Compound; Functional; Remark; Result
boundary diffusion of N in hcp Ru along the (112̄1)[11̄00] symmetric tilt boundary; RPBE; the same calculation in r2SCAN missed its lab check; "migration barrier of the interstitial N (along [1-100]) 0.83 eV; migration barrier of the interstitial N (along [11-2-6]) 0.83 eV"
N grain-boundary diffusion in the Σ = 11 (113)[11̄0] symmetric tilt GB of FCC Rh; RPBE; the same calculation in r2SCAN missed its lab check; "migration barrier of the interstitial N (along [1-10]) 0.79 eV; migration barrier of the interstitial N (along [33-2]) 0.87 eV"